Simulation summary

At the PBE level, ScInGaN<sub>3</sub> (Imm2, No. 44) shows a V/N of 11.5 A^3/atom. According to LDA, ordered In<sub>0.5</sub>Ga<sub>0.5</sub>AlO<sub>3</sub> (Cm, No. 8) (+1.5% (010) biaxial strain, out-of-plane dimension fixed) has a calculated min. direct gap of 2.660 eV. At the LDA level, CoNi<sub>2</sub>Si<sub>6</sub> (Immm, No. 71) (-2.4% isotropic strain within the (001) plane) shows a maximum distance from Ni to its first-shell neighbors of 2.313 angstrom and a strain perpendicular to the (001) plane of 1.893 %. According to LDA, CsV<sub>2</sub>P<sub>2</sub> (I4/mmm, No. 139) has a density of electronic states g(E) within roughly 0.2 eV on either side of the Fermi level of 0.878 states/eV per atom.